Simulation summary

Crystal & Space group & Functional & E_mix (ref. ZrN and ZrC, both Fm-3m) [meV atom⁻¹] \\
\hline
Zr2CN & P4/mmm & PET-OMat-S (machine-learned potential) & -50.65 \\